Calculated properties

compound  symmetry  case  method  remark  result
monoclinic zirconium dioxide  -  complex of Ca substituting for Zr and a H interstitial (Ca_Zr–H_i), charge 0, spin 1/2, about C1 symmetry, nucleus: Zr with 7 O at 2.09 to 2.17 Å, 2.09 Å from the atom with the most spin  HSE06  this charge is never the stable one; the isotropic part lacks core polarization  ⁹¹Zr anisotropic hyperfine coupling constant b (A∥ = a + 2b) -0.72 MHz
dissociative attachment Pt(OH)(CH3C(NCH3)2) + e⁻ → Pt(OH) + CH3C(NCH3)2⁻ in the gas phase  -  Me-amd: N,N'-dimethylacetamidinato  PBE0-D3(BJ)//ωB97X-D3(BJ)  not checked against measurements  minimum energy thermochemically required for the reaction at 0 K 2.27 eV
Ge-Ge bond cleavage in GeH(GeH3)(OH)-GeH3 (a cluster model of germanium) by NH2O⁻ in aqueous solution  -  3 additional explicit H₂O, etchant at 1 mol L⁻¹, associative reaction path  r2SCAN-D4/SMD//B3LYP-D4  this method missed its lab check  Gibbs energy change ΔG for forming the prereaction complex from the separated reactants at 25 °C 0.4 kJ mol⁻¹; free energy of intermediate 1 (adduct) at 25 °C with respect to the separated reactants 7.6 kJ mol⁻¹; ΔG(IM2) relative to isolated reactants (bond cleaved, new group on central atom, T = 25 °C) 50.5 kJ mol⁻¹; ΔG‡ for H transfer via TS3 measured from the separated reactants at 25 °C 61.3 kJ mol⁻¹; ΔG of the product complex vs. separated reactants (25 °C) 8.5 kJ mol⁻¹
β-gallium(III) oxide  -  Mo substituting for Ga (Mo_Ga), charge 0, spin 3/2, on the Ga site with 6 O at a mean 2.00 Å, about Cs symmetry, nucleus: Ga with 4 O at 1.83 to 1.86 Å, 3.33 Å from the atom with the most spin  PBEsol on HSE06 geometries  the isotropic part lacks core polarization  ⁶⁹Ga isotropic hyperfine coupling 16.5 MHz; axial hyperfine coupling constant b of ⁶⁹Ga (with A∥ = a + 2b) 0.74 MHz
the reaction AlCl3* → AlCl2* + Cl* on Al-terminated RuAl(100) precovered with 13.0 F per nm²  -  1.07 nm² cell  rev-vdW-DF2  this method missed its lab check on clean surfaces' barriers; the barrier may be too high, as the path starts above the reactants' lowest state; the saddle has no imaginary mode on a rigid slab; the surface itself rearranges; the layer rearranges into a higher form than its reference, and a lower one may exist; it binds differently on the clean surface; the clean surface's value is doubtful  ETS(covered) − ETS(clean), both relative to the gas phase 0.86 eV
Cu2Al3  P-3m1  freestanding [2-1-10]-oriented nanowire, 0.74 nm in diameter,, modeled as a periodic Al7Cu5 cell of 12 atoms  RPBE on rescaled r2SCAN geometries  partly reconstructed from the ideal cut  DOS at EF 0.331 states/(eV atom)
α-cristobalite SiO2(101) surface with 4.9 single silanol groups per nm²  -  Zr atom (bonded to 4 O, and to O of the surface) of intact adsorbed Zr(OiPr)4, areal coverage of 0.61 per square nanometer  HSE06 ΔSCF on r2SCAN+rVV10 geometries  not checked against measurements; at best metastable, as a reacted form is lower; less sure for a transition metal in a compound  core-level Zr 3d5/2 binding-energy shift (relative to Zr bonded to 4 O in gaseous Zr(OiPr)4) 0.00 eV
hafnium carbide  Fm-3m  shear displacement of 1/2[1-10] across the (111) slip plane  LDA on r2SCAN geometries  not checked against measurements  unstable SFE with out-of-plane relaxation only 3899 mJ/m²
amorphous In-Ga-Zn oxide (In:Ga:Zn = 1:4:1)  -  defect-free  HSE06 on r2SCAN geometries  such values missed their lab check, which had only other elements; a learned potential made the glass  ensemble average of the mean ¹¹⁵In C_Q magnitude over 8 quenched structures 210 MHz; smallest site-averaged ¹¹⁵In C_Q magnitude among 8 quenched models 176 MHz; mean ¹¹⁵In NQCC magnitude (C_Q, highest of 8 quenched configurations) 238 MHz; 1σ spread of the average magnitude of the ¹¹⁵In nuclear quadrupole coupling constant (C_Q) over 8 quenched structures 22 MHz
alpha-gallium nitride  -  Zn interstitial (Zn_i), defect charge q = 0, n_def = 1 × 10^20 cm^-3, T = 300 K, RTA solution  PBEsol (partly with r2SCAN force constants) + T-matrix and Boltzmann transport  the same calculation in r2SCAN missed its lab check  frequency at which the cumulative κL reaches 50% of its total 1.8 THz; phonon MFP Λ at κ_cum/κL = 50% 1000 nm
reaction cyclo[CH2CH2CH2CHCHCH]* → chd* + H* on Si/Ti-terminated C54-TiSi2(131) (axes a < b < c)  -  chd: 1,3-cyclohexadiene  r2SCAN+rVV10//rev-vdW-DF2  not checked against measurements  reaction energy relative to isolated adsorbed species, without coadsorbate interactions 0.14 eV
a single Ta adatom on Ru(0001) under 1.5% of biaxial tension  -  -  transition-state theory on PBEsol with r2SCAN+rVV10's prefactor  not checked against measurements  hopping rate per path in the easiest direction at 25 °C 2700 s⁻¹; hopping rate per path in the easiest direction at 100 °C 160000 s⁻¹; hopping rate per path in the easiest direction at 250 °C 1.8e+07 s⁻¹; hopping rate per path in the easiest direction at 400 °C 2.4e+08 s⁻¹
(597)-oriented nickel disilicide surface  -  CaF₂ structure, non-reconstructed, cut off-axis from (111), complete Si–Ni–Si sandwich atop each terrace, step-edge termination with the next-to-lowest PBEsol energy midway between the Si-rich and Ni-rich limits, fewest neighbors on Si (5), 1 more Si per edge repeat than bulk and terraces account for  LDA on rescaled PBEsol geometries  not checked against measurements  work function 4.82 eV
bare Ta(110)  -  surface Ta atom (bonded to 10 Ta, and to Cl of the adsorbate; 0.1 Å above the adsorbate-free surface's top heavy atom; one of 4 alike) beside reacted SiHCl3 (split into ClSi (on Ta), H (on Ta) and 2 × Cl (on Ta)), coverage 0.81 per nm²  RPBE ΔSCF on r2SCAN+rVV10 geometries  its lab check passed, but had no case like this; other products may be lower  EB(Ta 4f7/2) (EF = 0, calibrated to one experimental line) 22.01 eV; ΔEB(Ta 4f7/2) relative to the substrate line 0.45 eV
amorphous HfO2 with 6.7 OH per nm², then modified (added HCl: 0.8 per nm²)  -  recoil ejection of Cl from the surface, T = 0 K, cell area A = 1.19 nm², E_recoil = 6.928 eV, outward and ⊥ surface, Cl bound to 1 surface Hf, height −1.27 Å relative to the topmost atom, single trajectory  r2SCAN molecular dynamics  a learned potential made the glass  perpendicular kinetic energy E⊥ of Cl at 67.2 fs 3.57 eV
aqueous cleavage of the Ge-Si bond of Ge(OH)2-Si on an edge of a ten-atom cage cut from silicon and capped with H, as on a (100) face, with Si elsewhere (a cluster model of SiGe) by F⁻  -  3 additional explicit H₂O, etchant at 1 mol L⁻¹, associative reaction path  r2SCAN-D4/SMD//B3LYP-D4  this method missed its lab check; the change with temperature is unreliable; ωB97M-V's barriers for Ge and SiGe are far above those from measured etch rates  log10 of the Eyring rate constant per bond (s⁻¹) at 80 °C and 1 M etchant -3.3
Si–Ge bond cleavage in Si(OH)3-Ge(GeH3)3 (a cluster model of SiGe) by F⁻ in aqueous solution  -  3 additional explicit H₂O, etchant at 1 mol L⁻¹, associative reaction path  ωB97M-V/SMD//B3LYP-D4  this method missed its lab check; ωB97M-V's barriers for Ge and SiGe are far above those from measured etch rates  Gibbs free energy of activation ΔG‡ at 25 °C for the greatest climb from the reactants or any previously reached minimum 38.0 kJ mol⁻¹; log10 of the Eyring rate constant per bond (s⁻¹) at 25 °C and 1 M etchant 6.1; log_10 of the per-bond second-order Eyring rate constant (M⁻¹ s⁻¹) at 25 °C in the dilute limit 6.1
gaseous Ru(CO)3(PH3)  -  name: tricarbonyl(phosphine)ruthenium  binary-encounter-Bethe (BEB) theory on G0W0 levels//ωB97X-D3(BJ)  not checked against measurements  total electron impact ionisation cross-section at 8 eV 0.0889 Å²; total electron impact ionisation cross-section at 10 eV 0.997 Å²; total electron impact ionisation cross-section at 12 eV 2.10 Å²; total electron impact ionisation cross-section at 15 eV 3.84 Å²; total electron impact ionisation cross-section at 20 eV 8.05 Å²; total electron impact ionisation cross-section at 30 eV 14.3 Å²
isolated Zr adatom at the A-type step (square microfacet) of Rh(111)  -  -  transition-state theory on RPBE with PBEsol's prefactor  the same calculation in r2SCAN+rVV10 missed its lab check on barriers  edge-diffusion jump rate per path along the base of the step at 25 °C 1.3e+06 s⁻¹; edge-diffusion jump rate per path along the base of the step at 100 °C 2.4e+07 s⁻¹; edge-diffusion jump rate per path along the base of the step at 250 °C 6.7e+08 s⁻¹; edge-diffusion jump rate per path along the base of the step at 400 °C 4.3e+09 s⁻¹
α-Al2O3  R-3c  Y on Al's site next to Zn on Al's site, charge 0, spin 1/2, about C1 symmetry, nucleus: Al with 6 O at 1.85 to 1.96 Å, 1.92 Å from the atom with the most spin  HSE06  -  ²⁷Al CQ 3.66 MHz; quadrupolar asymmetry parameter ηQ 0.82; integrated spin magnetization in the atom's Voronoi volume -0.003 electrons; s-projected spin magnetization within the atom's PAW sphere -0.002 electrons; integrated p spin density inside the atomic PAW sphere -0.003 electrons
non-crystalline In-Zn oxide of metal composition In:Zn = 5:1  -  O atom (bonded to 2 In and 1 Zn at 1.93 to 2.14 Å), quenched sample no. 3, free of defects  r2SCAN  such values missed their lab check; a learned potential made the glass  C_Q (e²qQ/h) of ¹⁷O 4.54 MHz; ηQ 0.81
F-43m AlAs containing 3.4×10²⁰ cm⁻³ of Te_As defects (1.56% of As sites)  -  periodic neutral impurities, r2SCAN lattice of the undoped host, spin-orbit coupling neglected  TASK on r2SCAN geometries  not checked against measurements  band velocity at EF normalised to the undoped value after correction for band folding by the dopant array 1.01; unfolded spectral weight at the Fermi wave vector kF 96 %; Te-projected weight of the band at EF 2.0 %; fraction of the band on the replaced host atom prior to doping, at the Fermi surface 0.7 %
Hf0.5Zr0.5O2/SiO2/Si(001)  -  O atom (bonded to 2 Si at 1.60 to 1.62 Å with an angle of 131°; 5.0 Å from the defect's centre; 2.5 Å into the amorphous SiO2 from the SiO2/Hf0.5Zr0.5O2 interface nearest the channel's lower face) at an O vacancy (charge +2; 0.9 Å into the amorphous Hf0.5Zr0.5O2 from the SiO2/Hf0.5Zr0.5O2 interface nearest the channel's lower face) in a stack  PBEsol ΔSCF on HSE06 geometries  atoms' shifts narrowly missed their lab check; one small model of the interface; includes a wider rearrangement of the stack; atoms move off their sites  O 1s binding energy shift with respect to the average peak position within the amorphous SiO2 on top of the channel without the defect -0.10 eV; O 1s shift, initial-state part, relative to the mean line inside the defect-free amorphous SiO2 on the upper face of the channel -0.06 eV; screening part of the O 1s core-level binding-energy shift vs. the average line in defect-free a-SiO2 on the channel's upper face -0.04 eV
HBr-covered tetragonal SrTiO3(001), SrO-terminated, at 7.4 HBr per nm², starting from the bare surface  -  removal of one surface atom as H2O(g), lateral cell area of 1.21 nm²  rev-vdW-DF2//r2SCAN+rVV10  not checked against measurements; a rebuilt layer, which a real surface needn't reach; an upper bound  energy of removal at the most favourable site found, using surface ligands where any are needed 1.30 eV